1. SiH2I adsorbed on the Co/Si-terminated (100) surface of CoSi precovered with 3.2 Me-amd per nm², 1.56 nm² cell, Me-amd: N,N'-dimethylacetamidinate: rev-vdW-DF2 (remark: the layer has a lower arrangement that the search missed) shortest bond from adsorbate Si to surface Co 2.24 Å, longest Si-H bond length within the adsorbate 1.51 Å, Si-I bond length within the adsorbate 2.71 Å